Relaxed structures from a DFT study of O on P's site at the coherent twin boundary on (111) in GaP (F-43m); a rotation twin

They can include metastable forms, forms that only their symmetry keeps from distorting, and reference structures, such as a clean host or a free molecule. Many lattices were held, and may come from another functional. Learned potentials proposed many of the starting structures, and made any amorphous part.

A periodic cell with the fault and a point defect at one site (144 Ga, 1 O and 143 P atoms, charge +1), relaxed in r2SCAN:
288
Lattice="11.5961 -6.695 0 0 13.3901 0 0 0 37.8991" pbc="T T T"
Ga 9.672 -3.33 0.001
Ga 3.874 -0.02 0.001
Ga 7.729 -0.001 0.003
Ga 9.64 3.347 0.001
Ga 1.919 3.365 0.001
Ga 3.863 6.694 0.003
Ga 7.718 6.676 0.001
Ga 1.952 10.042 0.001
P 9.706 -3.442 2.36
P 5.783 -3.34 2.357
P 3.76 0.009 2.36
P 7.729 0 2.366
P 11.595 -0.016 2.357
P 1.887 3.252 2.36
P 5.81 3.355 2.357
P 9.722 3.433 2.36
P 3.864 6.695 2.366
P 7.833 6.704 2.36
P 1.871 10.128 2.36
O 11.594 -6.695 2.715
Ga 7.72 -4.458 3.147
Ga 5.746 -1.103 3.15
Ga 3.873 2.237 3.147
Ga 11.595 2.221 3.147
Ga 1.917 5.529 3.15
Ga 5.847 5.592 3.15
Ga 11.595 -4.709 3.157
Ga 9.676 -1.166 3.15
Ga 1.719 -0.993 3.157
Ga 7.766 2.269 3.15
Ga 9.874 5.702 3.157
Ga 3.828 8.964 3.15
P 7.731 -4.464 5.51
P 1.898 -1.097 5.509
P 5.789 -1.11 5.506
P 9.661 -1.126 5.507
P -0.001 2.192 5.509
P 3.864 2.231 5.51
P 7.739 2.235 5.507
P 1.933 5.569 5.507
P 5.805 5.585 5.507
P 9.697 5.599 5.509
P -0.001 8.927 5.51
P 3.855 8.93 5.507
Ga 9.658 -5.577 6.331
Ga 3.853 -2.225 6.281
Ga 7.724 -2.234 6.3
Ga 1.937 1.118 6.331
Ga 5.799 1.122 6.3
Ga 9.668 1.111 6.3
Ga -0.001 4.45 6.281
Ga 3.871 4.461 6.3
Ga 7.742 4.47 6.281
Ga 1.927 7.806 6.3
Ga 5.796 7.817 6.3
Ga 0 11.152 6.331
P 3.856 -2.226 8.647
P 0 4.452 8.648
P 7.741 4.469 8.647
P 9.661 -5.578 8.68
P 7.727 -2.231 8.659
P 1.936 1.117 8.68
P 5.801 1.118 8.659
P 9.664 1.112 8.659
P 3.869 4.464 8.659
P 1.932 7.807 8.659
P 5.795 7.813 8.659
P 0 11.155 8.681
Ga 5.792 -3.344 9.451
Ga 9.661 -3.344 9.463
Ga 0.001 0 9.471
Ga 3.871 0 9.463
Ga 7.731 0 9.458
Ga 9.662 3.343 9.463
Ga 1.936 3.351 9.463
Ga 5.806 3.351 9.451
Ga 0 6.687 9.452
Ga 3.866 6.695 9.458
Ga 7.726 6.695 9.463
Ga 1.936 10.038 9.463
P 5.797 -3.346 11.827
P 9.664 -3.345 11.835
P 0.001 0 11.841
P 3.869 -0.001 11.835
P 7.732 0 11.831
P 1.935 3.35 11.835
P 5.802 3.349 11.827
P 9.663 3.346 11.835
P 0.001 6.692 11.827
P 3.867 6.695 11.831
P 7.73 6.694 11.835
P 1.936 10.041 11.835
Ga 9.663 -5.578 12.627
Ga 3.867 -2.232 12.629
Ga 7.729 -2.231 12.625
Ga 1.936 1.117 12.627
Ga 5.801 1.118 12.625
Ga 9.665 1.113 12.625
Ga 0.001 4.464 12.629
Ga 3.87 4.464 12.625
Ga 7.731 4.463 12.629
Ga 1.933 7.808 12.625
Ga 5.797 7.813 12.625
Ga 0.001 11.156 12.627
P 9.665 -5.578 14.989
P 3.868 -2.231 14.99
P 7.732 -2.231 14.987
P 1.936 1.117 14.989
P 5.801 1.118 14.987
P 9.666 1.115 14.987
P 0.002 4.464 14.99
P 3.869 4.464 14.987
P 7.733 4.464 14.99
P 1.934 7.81 14.987
P 5.8 7.812 14.987
P 0.002 11.158 14.989
Ga 7.732 -4.462 15.778
Ga 1.935 -1.115 15.778
Ga 5.8 -1.114 15.778
Ga 9.665 -1.116 15.778
Ga 0.002 2.232 15.778
Ga 3.868 2.233 15.778
Ga 7.734 2.232 15.778
Ga 1.936 5.579 15.778
Ga 5.8 5.581 15.778
Ga 9.666 5.58 15.778
Ga 0.002 8.926 15.778
Ga 3.867 8.927 15.778
P 7.733 -4.462 18.143
P 1.935 -1.115 18.143
P 5.801 -1.115 18.143
P 9.666 -1.115 18.143
P 0.003 2.232 18.143
P 3.868 2.233 18.144
P 7.733 2.232 18.143
P 1.936 5.58 18.143
P 5.801 5.58 18.143
P 9.666 5.58 18.143
P 0.003 8.927 18.143
P 3.868 8.928 18.143
Ga 5.8 -3.347 18.931
Ga 9.666 -3.347 18.931
Ga 0.002 0.001 18.931
Ga 3.868 0.001 18.931
Ga 7.733 0.001 18.931
Ga 1.935 3.349 18.931
Ga 5.801 3.349 18.931
Ga 9.666 3.348 18.931
Ga 0.002 6.696 18.931
Ga 3.868 6.696 18.931
Ga 7.733 6.696 18.931
Ga 1.935 10.043 18.931
P 5.8 -3.346 21.299
P 9.666 -3.346 21.299
P 0.002 0.001 21.299
P 3.868 0.001 21.299
P 7.733 0.001 21.299
P 1.935 3.349 21.299
P 5.8 3.349 21.299
P 9.666 3.349 21.299
P 0.002 6.696 21.299
P 3.868 6.696 21.299
P 7.733 6.696 21.299
P 1.935 10.044 21.298
Ga 9.666 -5.578 22.085
Ga 3.868 -2.231 22.085
Ga 7.733 -2.231 22.085
Ga 1.935 1.117 22.085
Ga 5.8 1.117 22.085
Ga 9.666 1.117 22.085
Ga 0.002 4.465 22.085
Ga 3.867 4.464 22.085
Ga 7.733 4.464 22.085
Ga 1.935 7.812 22.085
Ga 5.8 7.812 22.085
Ga 0.002 11.16 22.085
P 9.665 -5.578 24.455
P 3.867 -2.231 24.454
P 7.732 -2.23 24.455
P 1.934 1.117 24.455
P 5.799 1.117 24.455
P 9.665 1.117 24.455
P 0.002 4.465 24.455
P 3.867 4.465 24.455
P 7.732 4.464 24.455
P 1.934 7.812 24.455
P 5.8 7.812 24.455
P 0.001 11.16 24.455
Ga 7.732 -4.462 25.239
Ga 1.934 -1.115 25.239
Ga 5.799 -1.115 25.24
Ga 9.665 -1.114 25.24
Ga 0.001 2.233 25.239
Ga 3.867 2.233 25.239
Ga 7.732 2.233 25.239
Ga 1.934 5.581 25.239
Ga 5.799 5.58 25.24
Ga 9.664 5.58 25.239
Ga 0.001 8.928 25.239
Ga 3.867 8.928 25.239
P 7.731 -4.463 27.61
P 1.934 -1.116 27.609
P 5.799 -1.116 27.61
P 9.664 -1.115 27.61
P 0 2.233 27.609
P 3.866 2.232 27.61
P 7.73 2.232 27.61
P 1.933 5.58 27.61
P 5.798 5.579 27.61
P 9.663 5.579 27.609
P 0 8.927 27.609
P 3.866 8.927 27.61
Ga 5.799 -3.347 28.399
Ga 9.663 -3.346 28.398
Ga 0 0 28.394
Ga 3.866 0.001 28.398
Ga 7.731 0.001 28.398
Ga 1.933 3.349 28.398
Ga 5.798 3.348 28.4
Ga 9.663 3.347 28.397
Ga 0 6.696 28.399
Ga 3.866 6.695 28.398
Ga 7.73 6.696 28.398
Ga 1.933 10.042 28.397
P 11.595 -6.695 30.779
P 5.797 -3.348 30.785
P 9.661 -3.345 30.783
P 3.867 0 30.783
P 7.729 0 30.783
P 11.595 0 30.785
P 1.933 3.349 30.783
P 5.797 3.347 30.786
P 9.661 3.345 30.783
P 3.864 6.695 30.783
P 7.727 6.695 30.784
P 1.933 10.04 30.783
Ga 7.73 -4.464 31.567
Ga 11.595 -4.462 31.558
Ga 1.932 -1.117 31.558
Ga 5.799 -1.117 31.571
Ga 9.662 -1.114 31.571
Ga 3.864 2.231 31.567
Ga 7.728 2.229 31.571
Ga 1.932 5.581 31.571
Ga 5.794 5.578 31.571
Ga 9.661 5.578 31.558
Ga -0.001 8.927 31.567
Ga 3.866 8.925 31.57
P 11.594 -4.458 33.933
P 5.799 -1.118 33.943
P 9.661 -1.113 33.943
P 3.869 2.234 33.943
P 7.726 2.228 33.943
P 11.594 2.224 33.943
P 1.931 5.582 33.943
P 5.792 5.577 33.943
P 9.656 5.575 33.933
P 3.866 8.923 33.943
P 7.723 8.929 33.943
P 1.936 12.27 33.932
Ga 7.733 -2.23 34.734
Ga 11.594 -2.225 34.723
Ga 1.931 1.115 34.69
Ga 5.796 1.11 34.735
Ga 9.657 1.117 34.735
Ga 3.859 4.465 34.735
Ga 7.722 4.459 34.723
Ga 11.594 4.461 34.69
Ga 1.935 7.812 34.734
Ga 5.796 7.804 34.735
Ga 9.661 7.81 34.69
Ga 3.87 11.154 34.722
P 7.733 -2.233 37.107
P 11.594 -2.225 37.093
P 1.959 1.131 37.092
P 5.793 1.112 37.108
P 9.66 1.119 37.108
P 11.594 4.429 37.092
P 3.859 4.461 37.108
P 7.722 4.459 37.093
P 1.932 7.814 37.108
P 5.799 7.806 37.108
P 9.632 7.827 37.092
P 3.87 11.153 37.093
Ga 11.594 6.694 37.543
Ga 11.594 0.005 37.894
Ga 5.791 3.344 37.894
Ga 5.801 10.039 37.894

A periodic cell with the fault and a point defect at one site (144 Ga, 1 O and 143 P atoms, charge +1), relaxed in r2SCAN:
288
Lattice="11.5961 -6.695 0 0 13.3901 0 0 0 37.8991" pbc="T T T"
Ga 0.096 0.055 0.222
O 0.325 0.188 2.232
P 9.719 -3.439 2.348
P 3.851 0.024 2.336
P 1.946 3.323 2.336
P 9.667 3.308 2.342
P 7.699 6.718 2.342
P 1.881 10.137 2.348
P 7.737 -0.04 2.353
P 11.593 -0.003 2.351
P 5.809 3.354 2.352
P 3.834 6.721 2.353
P 5.794 10.042 2.351
Ga 1.803 -0.945 3.025
Ga 0.083 2.034 3.026
Ga 9.689 -1.171 3.146
Ga 5.774 -1.123 3.147
Ga 3.882 2.242 3.143
Ga 1.914 5.563 3.147
Ga 3.831 8.977 3.146
Ga 7.734 -4.443 3.16
Ga 7.709 2.19 3.158
Ga 5.752 5.582 3.158
Ga 0.02 8.92 3.16
Ga 9.345 5.395 3.274
P 11.595 -4.537 5.419
P 1.868 -1.079 5.419
P 5.777 -1.118 5.504
P 9.653 -1.138 5.502
P 3.855 2.226 5.506
P 7.721 2.215 5.514
P 11.587 2.218 5.513
P 1.92 5.563 5.504
P 5.778 5.58 5.514
P 9.655 5.575 5.548
P 3.841 8.929 5.502
P 7.713 8.926 5.513
Ga 11.585 -2.278 6.248
Ga 3.819 11.173 6.248
Ga 9.651 -5.56 6.297
Ga 7.711 -2.232 6.304
Ga 1.922 1.11 6.305
Ga 5.779 1.108 6.307
Ga 9.656 1.095 6.303
Ga 7.687 4.439 6.318
Ga 3.849 4.452 6.308
Ga 1.922 7.795 6.304
Ga 5.776 7.815 6.303
Ga 0.01 11.139 6.297
P 11.584 -2.263 8.623
P 3.832 11.164 8.623
P 7.714 -2.236 8.66
P 1.921 1.11 8.659
P 5.785 1.109 8.664
P 9.653 1.103 8.659
P 3.853 4.456 8.664
P 7.719 4.457 8.67
P 11.586 4.46 8.654
P 1.921 7.8 8.66
P 5.781 7.81 8.659
P 9.656 7.805 8.654
Ga 11.586 -0.026 9.44
Ga 5.77 10.047 9.44
Ga 9.65 -3.353 9.454
Ga 3.851 -0.008 9.457
Ga 7.718 -0.006 9.462
Ga 1.918 3.34 9.458
Ga 5.782 3.339 9.465
Ga 9.658 3.336 9.455
Ga 3.853 6.688 9.462
Ga 7.717 6.696 9.455
Ga 11.587 6.69 9.46
Ga 1.92 10.035 9.454
P 9.651 -3.354 11.828
P 3.852 -0.007 11.83
P 7.719 -0.005 11.833
P 11.585 -0.015 11.818
P 1.919 3.341 11.831
P 5.787 3.341 11.836
P 9.654 3.34 11.829
P 3.855 6.688 11.833
P 7.719 6.691 11.829
P 11.584 6.688 11.832
P 1.921 10.036 11.828
P 5.78 10.041 11.818
Ga 7.715 -2.239 12.621
Ga 11.583 -2.24 12.628
Ga 1.921 1.109 12.627
Ga 5.786 1.108 12.628
Ga 9.656 1.106 12.622
Ga 3.852 4.457 12.628
Ga 7.721 4.458 12.626
Ga 11.585 4.456 12.626
Ga 1.919 7.802 12.621
Ga 5.786 7.81 12.622
Ga 9.651 7.806 12.626
Ga 3.851 11.152 12.628
P 7.72 -2.238 14.985
P 11.586 -2.238 14.989
P 1.923 1.11 14.989
P 5.788 1.11 14.99
P 9.656 1.11 14.985
P 3.855 4.458 14.99
P 7.722 4.458 14.988
P 11.587 4.458 14.988
P 1.921 7.805 14.985
P 5.789 7.807 14.985
P 9.653 7.806 14.988
P 3.855 11.153 14.989
Ga 11.586 -4.469 15.781
Ga 5.788 -1.122 15.781
Ga 9.652 -1.122 15.779
Ga 3.856 2.226 15.782
Ga 7.722 2.226 15.778
Ga 11.587 2.226 15.78
Ga 1.922 5.574 15.781
Ga 5.788 5.575 15.778
Ga 9.654 5.574 15.78
Ga 3.855 8.92 15.779
Ga 7.721 8.922 15.78
Ga 1.923 12.269 15.781
P 11.589 -4.468 18.147
P 5.791 -1.121 18.146
P 9.655 -1.12 18.145
P 3.858 2.227 18.147
P 7.724 2.227 18.145
P 11.589 2.227 18.146
P 1.925 5.575 18.146
P 5.791 5.575 18.145
P 9.656 5.575 18.146
P 3.858 8.922 18.145
P 7.723 8.922 18.146
P 1.925 12.27 18.147
Ga 9.656 -3.351 18.937
Ga 3.858 -0.005 18.937
Ga 7.723 -0.004 18.937
Ga 11.588 -0.004 18.937
Ga 1.925 3.344 18.937
Ga 5.791 3.343 18.936
Ga 9.656 3.343 18.936
Ga 3.858 6.691 18.937
Ga 7.723 6.691 18.936
Ga 11.589 6.691 18.937
Ga 1.926 10.038 18.936
Ga 5.791 10.038 18.937
P 9.659 -3.35 21.304
P 3.861 -0.003 21.305
P 7.726 -0.003 21.305
P 11.592 -0.003 21.304
P 1.928 3.345 21.305
P 5.793 3.344 21.304
P 9.659 3.345 21.304
P 3.861 6.692 21.305
P 7.726 6.692 21.304
P 11.592 6.692 21.304
P 1.929 10.039 21.304
P 5.794 10.039 21.304
Ga 7.727 -2.234 22.094
Ga 11.592 -2.234 22.094
Ga 1.928 1.113 22.093
Ga 5.794 1.113 22.095
Ga 9.659 1.113 22.094
Ga 3.861 4.461 22.095
Ga 7.726 4.46 22.093
Ga 11.592 4.461 22.093
Ga 1.929 7.808 22.094
Ga 5.794 7.808 22.094
Ga 9.659 7.808 22.093
Ga 3.862 11.155 22.094
P 7.73 -2.233 24.464
P 11.595 -2.233 24.463
P 1.931 1.114 24.463
P 5.797 1.114 24.465
P 9.662 1.115 24.464
P 3.863 4.462 24.465
P 7.729 4.462 24.462
P 11.595 4.462 24.462
P 1.932 7.81 24.464
P 5.796 7.81 24.464
P 9.662 7.81 24.462
P 3.864 11.157 24.463
Ga 9.662 5.578 25.249
Ga -0.001 8.926 25.25
Ga 7.73 8.926 25.25
Ga 5.797 -1.118 25.252
Ga 9.663 -1.117 25.252
Ga -0.001 2.231 25.25
Ga 3.864 2.23 25.251
Ga 7.73 2.232 25.251
Ga 1.93 5.578 25.252
Ga 5.797 5.578 25.251
Ga 3.865 8.927 25.252
Ga 1.932 12.273 25.25
P 7.734 -4.464 27.62
P 1.934 -1.116 27.62
P 5.799 -1.118 27.623
P 9.667 -1.115 27.623
P 0.001 2.232 27.62
P 3.866 2.231 27.621
P 7.733 2.233 27.622
P 1.931 5.58 27.623
P 5.801 5.58 27.622
P 9.666 5.58 27.62
P 0.001 8.929 27.62
P 3.868 8.929 27.623
Ga 5.805 -3.35 28.418
Ga 9.666 -3.347 28.413
Ga 0.002 0.001 28.41
Ga 3.866 0 28.413
Ga 7.733 0 28.409
Ga 1.934 3.348 28.413
Ga 5.798 3.347 28.411
Ga 9.667 3.35 28.413
Ga 0.002 6.701 28.418
Ga 3.867 6.696 28.409
Ga 7.735 6.696 28.413
Ga 1.934 10.044 28.413
P 5.816 -3.351 30.805
P 9.673 -3.343 30.799
P 0.008 0.004 30.796
P 3.871 0.002 30.798
P 7.737 0.003 30.792
P 5.801 3.349 30.796
P 1.937 3.351 30.799
P 9.672 3.355 30.799
P 0.007 6.712 30.805
P 3.872 6.699 30.792
P 7.742 6.698 30.799
P 1.941 10.048 30.799
Ga 7.752 -4.466 31.601
Ga 1.938 -1.112 31.585
Ga 5.807 -1.115 31.579
Ga 9.672 -1.109 31.58
Ga 0.007 2.234 31.585
Ga 3.868 2.233 31.587
Ga 7.738 2.236 31.574
Ga 1.939 5.586 31.579
Ga 5.806 5.583 31.574
Ga 9.676 5.586 31.587
Ga 0.008 8.946 31.601
Ga 3.876 8.93 31.579
P 5.812 -1.114 33.949
P 9.676 -1.105 33.95
P 7.743 2.238 33.944
P 1.942 5.59 33.949
P 5.81 5.587 33.944
P 3.881 8.932 33.95
P 7.769 -4.471 33.984
P 1.944 -1.108 33.961
P 0.013 2.237 33.961
P 3.87 2.234 33.963
P 9.678 5.588 33.965
P 0.013 8.963 33.984
Ga 3.88 -2.227 34.733
Ga 7.747 -2.227 34.732
Ga 1.934 1.116 34.749
Ga 5.813 1.12 34.725
Ga 9.677 1.127 34.731
Ga 0.012 4.474 34.733
Ga 3.877 4.474 34.725
Ga 7.74 4.468 34.723
Ga 1.945 7.823 34.732
Ga 5.815 7.817 34.731
Ga 9.71 -5.591 34.788
Ga 0.013 11.204 34.788
P 3.876 -2.224 37.103
P 7.747 -2.225 37.102
P 1.957 1.13 37.136
P 5.826 1.125 37.095
P 9.682 1.129 37.103
P 0.013 4.469 37.103
P 3.888 4.483 37.094
P 7.739 4.468 37.095
P 1.947 7.821 37.102
P 5.82 7.821 37.103
P 9.735 -5.598 37.198
P 0.019 11.23 37.198
Ga 5.811 -3.336 37.881
Ga 9.672 -3.341 37.887
Ga 3.9 0.013 37.874
Ga 7.751 0.006 37.885
Ga 1.962 3.371 37.874
Ga 5.807 3.353 37.881
Ga 9.673 3.366 37.866
Ga 0.016 6.7 37.881
Ga 3.881 6.709 37.885
Ga 7.752 6.694 37.867
Ga 1.942 10.047 37.887

A periodic cell with the fault and a point defect at one site (144 Ga, 1 O and 143 P atoms, charge +1), relaxed in r2SCAN:
288
Lattice="11.5961 -6.695 0 0 13.3901 0 0 0 37.8991" pbc="T T T"
Ga 0.001 -0.001 0.191
P 9.688 -3.419 2.347
P 3.793 0.012 2.348
P 1.91 3.277 2.346
P 9.711 3.4 2.348
P 7.802 6.707 2.348
P 1.885 10.095 2.348
O 11.595 -6.695 2.363
P 5.789 -3.344 2.353
P 7.731 -0.002 2.36
P 5.808 3.351 2.353
P 0.001 6.682 2.352
P 3.866 6.693 2.36
Ga 7.721 -4.459 3.148
Ga 9.677 -1.151 3.149
Ga 5.763 -1.112 3.15
Ga 0.001 2.055 3.084
Ga 3.876 2.235 3.149
Ga 7.753 2.257 3.15
Ga 1.92 5.544 3.149
Ga 5.834 5.582 3.15
Ga 9.814 5.664 3.086
Ga 0 8.914 3.149
Ga 3.844 8.953 3.149
Ga 1.781 12.36 3.085
P 7.73 -4.464 5.507
P 5.792 -1.11 5.504
P 9.661 -1.129 5.504
P 0.001 2.171 5.453
P 3.868 2.231 5.508
P 7.742 2.232 5.504
P 1.936 5.567 5.504
P 5.806 5.585 5.504
P 9.713 5.606 5.456
P 0.001 8.922 5.508
P 3.856 8.927 5.504
P 1.883 12.301 5.455
Ga 3.846 -2.222 6.257
Ga 7.724 -2.235 6.3
Ga 1.937 1.116 6.306
Ga 5.801 1.121 6.3
Ga 9.669 1.108 6.3
Ga 0.001 4.438 6.257
Ga 3.874 4.46 6.3
Ga 7.751 4.473 6.258
Ga 1.929 7.803 6.3
Ga 5.796 7.817 6.3
Ga 9.66 7.811 6.306
Ga 0 11.152 6.307
P 0.001 4.44 8.629
P 7.749 4.472 8.629
P 3.848 11.166 8.629
P 7.727 -2.233 8.657
P 1.933 1.113 8.659
P 5.802 1.117 8.657
P 9.665 1.109 8.657
P 3.871 4.463 8.657
P 1.932 7.804 8.657
P 5.795 7.812 8.657
P 9.665 7.808 8.66
P 0 11.158 8.66
Ga 5.786 -3.342 9.442
Ga 5.811 3.353 9.442
Ga 0.001 6.678 9.442
Ga 9.662 -3.349 9.453
Ga 0.001 -0.001 9.461
Ga 3.868 0 9.453
Ga 7.732 -0.002 9.458
Ga 1.936 3.346 9.453
Ga 9.665 3.343 9.454
Ga 3.866 6.693 9.458
Ga 7.73 6.695 9.453
Ga 1.932 10.039 9.453
P 9.663 -3.349 11.827
P 3.866 -0.002 11.827
P 7.731 -0.002 11.83
P 1.934 3.346 11.826
P 5.805 3.349 11.819
P 9.664 3.345 11.827
P 0 6.686 11.819
P 3.866 6.693 11.83
P 7.731 6.693 11.827
P 1.933 10.04 11.827
P 5.793 10.044 11.819
P 0.001 13.388 11.832
Ga 7.728 -2.234 12.62
Ga 1.934 1.115 12.624
Ga 5.799 1.117 12.62
Ga 9.666 1.111 12.621
Ga 0 4.459 12.625
Ga 3.869 4.461 12.62
Ga 7.733 4.463 12.625
Ga 1.93 7.807 12.621
Ga 5.797 7.812 12.62
Ga 9.663 7.809 12.624
Ga 0 11.155 12.624
Ga 3.864 11.157 12.625
P 7.73 -2.234 14.984
P 1.934 1.114 14.987
P 5.798 1.115 14.984
P 9.665 1.113 14.984
P 0 4.461 14.987
P 3.867 4.461 14.984
P 7.732 4.462 14.987
P 1.932 7.809 14.984
P 5.799 7.81 14.984
P 9.663 7.809 14.987
P 0.001 11.156 14.987
P 3.865 11.157 14.987
Ga 5.799 -1.117 15.777
Ga 9.663 -1.118 15.777
Ga 0 2.229 15.779
Ga 3.866 2.23 15.779
Ga 7.732 2.229 15.777
Ga 1.933 5.577 15.777
Ga 5.798 5.578 15.777
Ga 9.664 5.578 15.779
Ga 0 8.924 15.779
Ga 3.865 8.924 15.777
Ga 7.73 8.925 15.779
Ga 1.933 12.273 15.779
P 5.799 -1.117 18.144
P 9.664 -1.117 18.144
P 0 2.23 18.145
P 3.866 2.23 18.145
P 7.731 2.23 18.144
P 1.933 5.578 18.144
P 5.798 5.578 18.144
P 9.664 5.578 18.145
P 0 8.925 18.145
P 3.866 8.925 18.144
P 7.731 8.925 18.145
P 1.933 12.273 18.145
Ga 9.663 -3.349 18.936
Ga 3.866 -0.002 18.935
Ga 7.731 -0.002 18.936
Ga 1.933 3.346 18.936
Ga 5.798 3.346 18.935
Ga 9.663 3.346 18.936
Ga 0 6.693 18.935
Ga 3.865 6.693 18.936
Ga 7.73 6.693 18.936
Ga 1.933 10.04 18.936
Ga 5.798 10.041 18.935
Ga 0 13.388 18.936
P 9.663 -3.349 21.304
P 3.866 -0.001 21.304
P 7.731 -0.001 21.304
P 1.933 3.346 21.304
P 5.798 3.346 21.304
P 9.663 3.346 21.304
P 0 6.694 21.304
P 3.865 6.694 21.304
P 7.731 6.694 21.304
P 1.933 10.041 21.304
P 5.798 10.041 21.304
P 0 13.388 21.304
Ga 7.731 -2.233 22.094
Ga 1.933 1.114 22.093
Ga 5.798 1.114 22.094
Ga 9.664 1.114 22.094
Ga 0 4.462 22.093
Ga 3.866 4.462 22.094
Ga 7.73 4.462 22.093
Ga 1.933 7.809 22.094
Ga 5.798 7.809 22.095
Ga 9.664 7.809 22.093
Ga 0 11.157 22.093
Ga 3.866 11.157 22.093
P 7.731 -2.233 24.465
P 1.933 1.114 24.463
P 5.798 1.114 24.465
P 9.663 1.114 24.465
P 0 4.462 24.463
P 3.865 4.462 24.465
P 7.73 4.462 24.463
P 1.933 7.81 24.465
P 5.798 7.809 24.465
P 9.664 7.809 24.463
P 0 11.157 24.463
P 3.865 11.157 24.463
Ga 5.797 -1.119 25.253
Ga 9.664 -1.118 25.253
Ga 0 2.23 25.25
Ga 3.865 2.23 25.251
Ga 7.73 2.231 25.253
Ga 1.932 5.578 25.252
Ga 5.798 5.577 25.253
Ga 9.663 5.577 25.25
Ga 0 8.925 25.251
Ga 3.866 8.926 25.253
Ga 7.731 8.925 25.251
Ga 1.933 12.272 25.25
P 7.732 -4.465 27.622
P 1.932 -1.117 27.621
P 5.797 -1.118 27.624
P 9.665 -1.116 27.624
P 0 2.231 27.621
P 3.864 2.23 27.622
P 7.729 2.233 27.624
P 1.931 5.579 27.624
P 5.799 5.577 27.624
P 9.663 5.578 27.621
P 0 8.928 27.622
P 3.867 8.928 27.625
Ga 5.802 -3.351 28.418
Ga 9.664 -3.35 28.414
Ga 0 -0.001 28.411
Ga 3.864 -0.001 28.414
Ga 7.731 -0.001 28.41
Ga 1.932 3.345 28.414
Ga 5.794 3.344 28.418
Ga 9.664 3.347 28.414
Ga 0 6.699 28.418
Ga 3.865 6.694 28.41
Ga 7.732 6.694 28.414
Ga 1.932 10.042 28.414
P 5.807 -3.353 30.806
P 9.666 -3.348 30.801
P 0 -0.001 30.797
P 3.864 -0.002 30.801
P 7.731 0 30.794
P 1.93 3.347 30.801
P 5.789 3.342 30.806
P 9.662 3.349 30.801
P 0 6.705 30.805
P 3.866 6.695 30.794
P 7.732 6.693 30.801
P 1.934 10.044 30.801
Ga 7.742 -4.47 31.6
Ga 1.93 -1.115 31.585
Ga 5.8 -1.118 31.581
Ga 9.664 -1.113 31.581
Ga 0 2.228 31.585
Ga 3.854 2.225 31.599
Ga 7.728 2.231 31.581
Ga 1.932 5.581 31.581
Ga 5.796 5.577 31.581
Ga 9.666 5.58 31.585
Ga 0 8.939 31.599
Ga 3.868 8.926 31.581
P 7.751 -4.475 33.982
P 1.933 -1.117 33.963
P 5.801 -1.119 33.951
P 9.665 -1.112 33.951
P 0 2.231 33.963
P 3.845 2.22 33.981
P 7.727 2.23 33.951
P 1.932 5.583 33.951
P 5.795 5.576 33.951
P 9.663 5.578 33.963
P 0 8.949 33.981
P 3.87 8.926 33.952
Ga 3.87 -2.234 34.734
Ga 7.735 -2.232 34.735
Ga 5.795 1.112 34.736
Ga 9.662 1.12 34.736
Ga 0 4.468 34.733
Ga 3.861 4.463 34.735
Ga 7.726 4.46 34.734
Ga 1.935 7.815 34.736
Ga 5.801 7.807 34.736
Ga 9.692 -5.596 34.772
Ga 1.904 1.099 34.772
Ga 0 11.19 34.772
P 3.866 -2.232 37.103
P 7.732 -2.232 37.106
P 5.8 1.115 37.106
P 9.663 1.114 37.106
P 0 4.462 37.102
P 3.865 4.464 37.105
P 7.731 4.462 37.103
P 1.934 7.81 37.106
P 5.797 7.81 37.106
P 1.903 1.097 37.179
P 9.694 7.792 37.18
P 0 11.192 37.179
Ga 5.798 -3.347 37.886
Ga 9.662 -3.344 37.885
Ga 3.872 -0.002 37.886
Ga 7.731 -0.001 37.894
Ga 5.798 3.347 37.885
Ga 9.66 3.342 37.886
Ga 1.935 3.352 37.884
Ga 0 6.694 37.885
Ga 3.866 6.694 37.894
Ga 7.725 6.693 37.886
Ga 1.936 10.038 37.886
